At the DFT (PBE) level, neutral As on the P site (AsP) in Al4As2PSb (space group P-42m) (pure-element reservoirs, 64-atom supercell) shows a defect formation energy of 0.2 eV. According to MACE-MPA-0 (machine-learned potential), neutral Ag on the Li site (AgLi) in AgLiO6Ta2 (space group R3) (pure-element reservoirs, 40-atom supercell) has a defect formation energy of 3.7 eV. At the DFT (LDA) level, a neutral Ba vacancy in Ba3N (space group P-31m) (24-atom cell, Ba-rich) shows a defect formation energy of 1.7 eV. According to PBE+D3, a neutral vacancy on the O sublattice (VO) in tetragonal GeO2 (24-atom simulation cell, O-rich chemical potentials) has a defect formation energy of 4.3 eV.